La2Ge2Se in No. 166, +2.25% shear deformation between [0001] and [11-20]
functional: r2SCAN-L
remark: doubtful: the cell isn't fully relaxed
density of states within about 0.2 eV of the Fermi level: 0.370 states/eV per atom
energy relative to the unstrained cell: 1.692 meV/atom
shear stress: 0.956 GPa

Ca2HgCuP2 in P-6m2
functional: r²SCAN
density of states within about 0.2 eV of the Fermi level: 0.434 states/eV per atom

HfTaW4 in No. 65
functional: HSE
density of states within about 0.2 eV of the Fermi level: 0.509 states/eV per atom

ZrMn2 in No. 139, keeping the VMn2 lattice
functional: HSE
density of states within about 0.2 eV of the Fermi level: 0.359 states/eV per atom
mean Fermi velocity: 5.236 10⁵ m/s

NiCu3Al2 in P-3m1
functional: MS2
density of states within about 0.2 eV of the Fermi level: 0.514 states/eV per atom

ZrNbZn in No. 107
functional: HSE
remark: doubtful
density of states within about 0.2 eV of the Fermi level: 0.600 states/eV per atom
mean Fermi velocity: 3.861 10⁵ m/s

AlBNP in No. 25
functional: r2SCAN-L
density of states within about 0.2 eV of the Fermi level: 0.158 states/eV per atom
mean Fermi velocity: 8.437 10⁵ m/s

Ta2AlC MAX phase, -2.4% (10-10) biaxial strain
functional: GGA-PBEsol
density of states within about 0.2 eV of the Fermi level: 0.324 states/eV per atom
energy relative to the unstrained cell: 20.85 meV/atom
mean in-plane stress, positive in tension: -10.15 GPa

TiAl3 in Pm-3m, at 12 GPa
functional: GW (G₀W₀@PBEsol)
density of states within about 0.2 eV of the Fermi level: 0.571 states/eV per atom
mean Fermi velocity: 5.415 10⁵ m/s

Co3CuAl2 in No. 99
functional: AM05
density of states within about 0.2 eV of the Fermi level: 0.743 states/eV per atom
spin polarisation near the Fermi level: -31.41 %
largest spin moment on one atom: 1.303 μB

Ca2IrRhN2 in Pmmm
functional: HSE
density of states within about 0.2 eV of the Fermi level: 0.270 states/eV per atom

RuRh2Zn in No. 65
functional: SCAN+rVV10
density of states within about 0.2 eV of the Fermi level: 0.967 states/eV per atom
mean Fermi velocity: 3.951 10⁵ m/s

CuSn2 in No. 225, keeping the IrSn2 lattice
functional: r²SCAN
remark: doubtful
density of states within about 0.2 eV of the Fermi level: 0.456 states/eV per atom
mean Fermi velocity: 11.29 10⁵ m/s

rock-salt BP
functional: HSE
density of states within about 0.2 eV of the Fermi level: 0.326 states/eV per atom
mean Fermi velocity: 12.74 10⁵ m/s

Sr2PdCu in No. 160
functional: GGA-PBEsol
density of states within about 0.2 eV of the Fermi level: 0.650 states/eV per atom
mean Fermi velocity: 4.608 10⁵ m/s
shear modulus (Hill average): 10.84 GPa
Young's modulus (Hill average): 28.55 GPa
elastic constant C11: 64.23 GPa
elastic constant C12: 31.15 GPa

Ag2In2Se3S in No. 6, ε_[010] = +2%, uniaxial
functional: LAK
density of states within about 0.2 eV of the Fermi level: 0.033 states/eV per atom

TiWSe2Te2 in No. 187, keeping the NbWSe2Te2 lattice
functional: TASK
density of states within about 0.2 eV of the Fermi level: 0.228 states/eV per atom

NbMo5 in P4/mmm
functional: BLYP
density of states within about 0.2 eV of the Fermi level: 0.633 states/eV per atom

RuIn2 in No. 70, at p = 3 GPa
functional: mBEEF
density of states within about 0.2 eV of the Fermi level: 0.116 states/eV per atom

Ta3Pd2Zn in No. 99
functional: LDA
density of states within about 0.2 eV of the Fermi level: 0.761 states/eV per atom

Sc3LiIn3Si2 in No. 189
functional: r²SCAN
density of states within about 0.2 eV of the Fermi level: 0.434 states/eV per atom

MgTi2Ta in No. 65, keeping the MgSc2Ta lattice
functional: HSE
density of states within about 0.2 eV of the Fermi level: 0.484 states/eV per atom
mean Fermi velocity: 3.508 10⁵ m/s

MoNi2Ru in No. 123
functional: HSE
density of states within about 0.2 eV of the Fermi level: 0.947 states/eV per atom
mean Fermi velocity: 4.198 10⁵ m/s
shear modulus (Hill average): 108.0 GPa
Young's modulus (Hill average): 286.1 GPa
elastic constant C11: 430.6 GPa
elastic constant C12: 201.5 GPa

RuCo4Al5 in No. 123
functional: WC
density of states within about 0.2 eV of the Fermi level: 0.373 states/eV per atom

Hf2CSe MAX phase
functional: HSE12s+SOC
density of states within about 0.2 eV of the Fermi level: 0.158 states/eV per atom

D022 TaAl3 in I4/mmm, -1.5% biaxial strain in the (100) plane, other dimensions held
functional: rSCAN
density of states within about 0.2 eV of the Fermi level: 0.143 states/eV per atom

Ti2PdAl3 in R-3m
functional: HISS
density of states within about 0.2 eV of the Fermi level: 0.286 states/eV per atom
spin polarisation near the Fermi level: -30.16 %
largest spin moment on one atom: 1.211 μB

Pt5Ag in No. 65
functional: HSE
density of states within about 0.2 eV of the Fermi level: 0.652 states/eV per atom

HfPtPdAg in I-4m2
functional: GGA-PBEsol
density of states within about 0.2 eV of the Fermi level: 0.341 states/eV per atom
mean Fermi velocity: 5.861 10⁵ m/s
shear modulus (Hill average): 80.23 GPa
Young's modulus (Hill average): 211.8 GPa
elastic constant C11: 256.0 GPa
elastic constant C12: 157.2 GPa

AgAl5 in No. 189
functional: HSE
density of states within about 0.2 eV of the Fermi level: 0.354 states/eV per atom

CaCuGe in No. 194
functional: HISS
remark: doubtful: it relaxed to a cell whose proportions differ from the given one's by over 8%
density of states within about 0.2 eV of the Fermi level: 0.654 states/eV per atom

W2CSi in Pmc21
functional: HSE
density of states within about 0.2 eV of the Fermi level: 0.271 states/eV per atom